- As dangling bond with two Ga and one Al back bonds near the interface between Al2O3 and As-terminated GaAs(001), 1.0 Å into the GaAs from interface 2, the lower As-terminated (001) face of GaAs against Al2O3: DFT-r2SCAN (remark: one site in one model; the same calculation in HSE06 failed its lab check on Si and SiC) transition level above valence band of GaAs (+1/-1) 0.79 eV